Simulation summary

Task: estimate the PBEsol ΔSCF on r2SCAN+rVV10 geometries result for a surface Co atom (bonded to 9 Co, and to Cl and Ti of the adsorbate; 0.2 Å above the adsorbate-free surface's top heavy atom) beside the adsorbed product of the step TiCl4 → TiCl3* + Cl* on clean Co(0001) (adsorbed at an areal density of 1.19/nm²) (remark: its lab check passed, but had no case like this; its calibration, in a metal, may not carry over; the product may have lower forms; about the mean of a spin-split line).
Answer: Co 2p3/2 BE (vs. E<sub>F</sub>, one-point calibration to experiment) 778.16 eV